DFT results

When the reaction O(surface) + Cl2(g) → 2 Cl(surface) + 1/2 O2(g) on bare anatase TiO2(101) after chlorine-for-oxygen substitution (2.6 O nm⁻² replaced, Cl:O exchange ratio 2:1) (simulation cell with a 1.16 nm² cross-section parallel to the surface) is calculated with r2SCAN+rVV10 (remark: not checked against measurements), the mean energy of reaction for building up this coverage from zero is -0.50 eV.
We ran rev-vdW-DF2//r2SCAN+rVV10 on the reaction HF(g) → F(surface) + 1/2 H2(g) on initially bare CoSi2(111), ending in a Si-Co-Si trilayer, after adsorbing 8.2 F per nm² (1.10 nm² cell) (remark: not checked against measurements) and found that its mean energy of reaction for building up this coverage from zero is -1.40 eV.